crystal, case, method, remark, quadrupole coupling C_Q of ¹⁷O [MHz]
amorphous InGaZnO4 (cooled at 270 K/ps), "O atom (bonded to 2 In and 2 Ga; 2.66 Å from the defect) at an O vacancy holding one H (charge +1; as H on metal; the missing O was bonded to 1 In and 3 Zn; nearest metals Zn at 1.9 Å, Zn at 2.3 Å, In at 2.6 Å, Zn at 2.9 Å and Ga at 3.2 Å)", HSE06 on r2SCAN geometries, such values missed their lab check; a learned potential made the glass; includes a lasting rearrangement of the glass, 4.07